- R-3c Ga2O3(0001) on Fm-3m PbS(111): r2SCAN+rVV10 work of separation 0.99 J/m², shortest distance across 2.25 Å, interface dipole 0.04 eV
- In(101)/B-ended HfB₂(0001) interface: r2SCAN+rVV10 work of separation 2.44 J/m², work of adhesion (at most twice the metal's surface energy) 1.03 J/m², contact angle 0 degrees, spacing 2.25 Å
- R-3m LiPb(11-20) on P4/mmm MnIr(110): r2SCAN+rVV10 work of separation 2.58 J/m², shortest distance across 2.67 Å, contact potential -1.03 eV
- a-HfSiO₄ on an InAs substrate: DFT (r2SCAN) (remark: a learned potential made the glass; this method failed its lab check) insulator density 5.170 g/cm³, insulator's optical permittivity 2.932
- TaS₂(0001) (P6₃/mmc) contact on CdSiAs₂(110) (I-42d): r2SCAN+rVV10 with HSE06 band edges (remark: this method failed a lab check: a barrier's change between two metals on one substrate) electron barrier 1.05 eV, hole barrier 0.40 eV
- C2/m NbAs2(001) on Cmc21 K2S3(110): r2SCAN+rVV10 (remark: this method failed a lab check: work of separation) work of separation 1.55 J/m²
- Cu₃Au(100) (Pm-3m) on top of Nb₂Se₉(001) (P-1): r2SCAN+rVV10 (remark: this method failed a lab check: work of separation) work of separation 2.04 J/m²
- Ta(110) on TeO2(100) (paratellurite structure): r2SCAN+rVV10 with HSE06 band edges (remark: the interface didn't stay intact) electron barrier 1.78 eV
- GaAs₀.₈₇₅Sb₀.₁₂₅/In₀.₃₇₅Ga₀.₆₂₅P interface, coherently strained to (001)-oriented GaAs: HSE06 + SOC electron barrier from the first layer into the second 0.260 eV, hole barrier from the first layer into the second 0.635 eV, calculated first layer's gap 1.057 eV, calculated second layer's gap 1.951 eV
- MgGa2 on AlN(0001): DFT (r2SCAN) interface energy 1.52 J/m²
- RuAl(100) (Pm-3m) contact on Ca₄As₂O(001) (I4/mmm): r2SCAN+rVV10 with HSE06 band edges (remark: this method failed a lab check: a barrier's change between two metals on one substrate) electron barrier 0.75 eV, hole barrier 1.11 eV
- CuAlTe₂(001) (I-42d)/CuI(100) (F-43m), fit 2: hybrid DFT (HSE06) (remark: not checked against measurements) valence offset (film less substrate) -0.04 eV, conduction offset (film less substrate) -0.47 eV
- P-3m1 Ta2C(0001) on I4/mmm WSi2(001): r2SCAN+rVV10 work of separation 4.96 J/m², shortest distance across 2.40 Å, contact potential 0.43 eV
- TiCr₂–ZnO(0001) interface: r2SCAN with HSE06 band edges (remark: this method failed its lab check) electron barrier -1.07 eV, hole barrier 3.57 eV
- ZnSe(110) (F-43m)/CuGaSe₂(110) (I-42d): r2SCAN+rVV10 with dielectric-dependent hybrid r2SCAN band edges (remark: this method missed its lab check) conduction offset (film less substrate) 0.41 eV
- PtS(101) (P4₂/mmc)/LiAlSi(110) (F-43m): r2SCAN+rVV10 with HSE06 band edges valence offset (film less substrate) -0.82 eV, conduction offset (film less substrate) 0.28 eV
- crystalline IrTa/a-Al₂O₃ interface, interfacial oxygen 2 nm⁻²: DFT (r2SCAN) (remark: a learned potential made the glass; this method failed its lab check) effective work function 4.515 eV
- PdGa(100) (P2₁3) on top of K₂S₃(100) (Cmc2₁): r2SCAN+rVV10 shortest distance across 2.27 Å, interface dipole 0.23 eV
- TaSb₂(20-1) (C2/m) contact on YAlO₃(001) (Pnma): r2SCAN+rVV10 with HSE06 band edges (remark: this method failed a lab check: a barrier's change between two metals on one substrate) electron barrier 3.75 eV, hole barrier 3.61 eV
- Ca₂GeO₄(101) (Pnma) on top of MoTe₂(0001) (P6₃/mmc): r2SCAN+rVV10 work of separation 0.36 J/m², shortest distance across 3.07 Å, interface dipole -0.68 eV
- TaSn2 on diamond(001): DFT (r2SCAN) interface energy 4.07 J/m²
- Cr(110)/Si₂N₂O(010) interface: r2SCAN+rVV10 spacing 1.71 Å
- SiC(110) (F-43m) on top of CoSb₃(110) (Im-3): r2SCAN+rVV10 shortest distance across 1.98 Å
- Ti₃InN(110) (Pm-3m) on top of LaYO₃(100) (Pnma): r2SCAN+rVV10 shortest distance across 1.85 Å, interface dipole 1.34 eV